crystal & symmetry & method & remark & result \\
\hline
Cs2Ca2P6O18·2H2O & No. 14 & r2SCAN shifted to the HSE06 gap & - & direct-transition absorption onset at α = 1 × 10⁴ cm⁻¹ 8.13 eV; computed absorption edge offset above E_g 0.90 eV; direct-transition absorption onset at α = 10 × 10⁴ cm⁻¹ 9.10 eV; absorption coefficient at 589 nm from direct transitions 0.00 per μm; limiting efficiency of a 0.5-micrometre-thick solar cell based on the direct absorption spectrum 0.0 % \\
Ag3Sn2GeTe6 & No. 12 & r2SCAN+rVV10 & - & computed band gap in the presence of spin-orbit coupling 0.00 eV \\
Sc2Se & No. 63 & r2SCAN & - & modulus of elasticity in shear 42.8 GPa; modulus of elasticity 107 GPa; Poisson's ratio ν 0.25; theoretical density 4.15 g/cm³; bulk modulus of elasticity 72.7 GPa; universal anisotropy factor A_U 0.33 \\
Zr5Fe4Ru & P4/mmm & r2SCAN & - & normalized volume derivative of the magnetic moment, (V/M)(dM/dV) 3.11; bulk modulus of elasticity 139 GPa \\
Y2ScIn9 & No. 123 & r2SCAN & - & plasma energy ħω_p 5.77 eV; RMS Fermi velocity 7.94 ×10⁵ m/s; bulk resistivity × electron mean free path 12.8 ×10⁻¹⁶ Ω m²; smallest intraband plasma frequency 5.75 eV; maximum Drude plasma frequency 5.81 eV; ρλ along the most favorable axis 12.8 ×10⁻¹⁶ Ω m² \\
Ca3Ga4Si2 & No. 12 & r2SCAN & - & average Ca Bader charge 1.36 e; average Ga Bader charge -0.56 e; average Si Bader charge -0.91 e \\
AuSn & I4/mmm & r2SCAN & - & small-sphere absorption in water over the 400–700 nm range 7.1 μm²/μm³; small-sphere absorption in water over the 700–1350 nm range 1.7 μm²/μm³ \\
gersdorffite-P213 (nickel arsenic sulfide) & - & r2SCAN & - & small-sphere absorption in water over the 400–700 nm range 10 μm²/μm³; small-sphere absorption in water over the 700–1350 nm range 6.0 μm²/μm³ \\
La2Rh4AuSb3 & No. 115 & r2SCAN & - & average atomic basin volume of lanthanum from Bader analysis 21.9 Å³; average atomic basin volume of rhodium from Bader analysis 20.6 Å³; average atomic basin volume of gold from Bader analysis 21.2 Å³; average atomic basin volume of antimony from Bader analysis 22.0 Å³ \\
ZnGa3 & No. 123 & r2SCAN & - & E_form 0.15 eV per atom \\
Hf2Al3Si2 & No. 12 & r2SCAN & - & plasma energy ħω_p 4.46 eV; RMS Fermi velocity 5.56 ×10⁵ m/s; bulk resistivity × electron mean free path 14.8 ×10⁻¹⁶ Ω m²; smallest intraband plasma frequency 4.03 eV; maximum Drude plasma frequency 5.17 eV; ρλ along the most favorable axis 11.4 ×10⁻¹⁶ Ω m² \\
Ba3SrTe4 & Cmmm & r2SCAN+rVV10 & - & C11 58.1 GPa; C12 9.4 GPa; C13 32.7 GPa; C22 81.4 GPa; C23 9.4 GPa; C33 57.8 GPa \\
AgPd(BF4)2 & C2/m & r2SCAN shifted to the HSE06 gap & - & direct-transition absorption onset at α = 1 × 10⁴ cm⁻¹ 5.09 eV; computed absorption edge offset above E_g 1.72 eV; direct-transition absorption onset at α = 10 × 10⁴ cm⁻¹ 7.73 eV; absorption coefficient at 589 nm from direct transitions 0.00 per μm; limiting efficiency of a 0.5-micrometre-thick solar cell based on the direct absorption spectrum 0.1 % \\
PtAg5Zn6 & No. 71 & r2SCAN & metallic, and in good metals electrons carry most of the heat & ratio of bulk to shear moduli (K/G) 4.04; longitudinal speed of sound 3.85 km/s; transverse sound velocity 1.66 km/s; average speed of sound 1.87 km/s; Debye temperature (Θ_D) 225 K; theoretical minimum κ_L 0.65 W/m-K \\
Pd8Au2Te & No. 12 & r2SCAN & - & 5p-projected electron count per Te site in the occupied bands 3.7; centre of gravity of the occupied Te 5p states with respect to the Fermi energy -5.52 eV \\
SrLa3Ti4O12 & No. 1 & r2SCAN+U & - & ratio of bulk to shear moduli (K/G) 2.12; longitudinal speed of sound 6.79 km/s; transverse sound velocity 3.65 km/s; average speed of sound 4.08 km/s; Debye temperature (Θ_D) 524 K; theoretical minimum κ_L 1.5 W/m-K \\
Y4Mg3Cd & No. 123 & r2SCAN & - & V/N 27.3 A^3/atom \\
Mg3Sc4S8 & No. 12 & r2SCAN & - & average Mg Bader charge 1.71 e; average Sc Bader charge 1.76 e; average S Bader charge -1.52 e \\
Y5Ir2Ge & No. 140 & r2SCAN & - & 4p-projected electron count per Ge site in the occupied bands 3.3; centre of gravity of the occupied Ge 4p states with respect to the Fermi energy -2.07 eV \\
TiNbB4 & No. 71 & r2SCAN & - & V/N 8.9 A^3/atom \\
HgRhPuO6 & No. 163 & r2SCAN & - & electric field gradient V_zz at Rh -2.98 ×10²¹ V/m²; quadrupole asymmetry parameter for rhodium 0.00; electric field gradient V_zz at O -7.72 ×10²¹ V/m²; quadrupole asymmetry parameter for oxygen 0.53; magnitude of C_Q(O) 4.78 MHz; highest O NQR frequency 1.36 MHz \\
PtCrSnO6 & No. 102 & r2SCAN & - & average atomic basin volume of platinum from Bader analysis 12.2 Å³; average atomic basin volume of chromium from Bader analysis 7.1 Å³; average atomic basin volume of tin from Bader analysis 9.7 Å³; average atomic basin volume of oxygen from Bader analysis 11.4 Å³ \\
Pb8Ti8O23 & Pm & r2SCAN+U & - & E_form -2.48 eV per atom \\
Li2In2Se3S & C2 & r2SCAN+rVV10 & - & magnitude of C_Q(In) 10.5 MHz; highest In NQR frequency 1.68 MHz; electric field gradient V_zz at S -9.97 ×10²¹ V/m²; quadrupole asymmetry parameter for sulfur 0.78; magnitude of C_Q(S) 16.7 MHz; highest S NQR frequency 9.18 MHz \\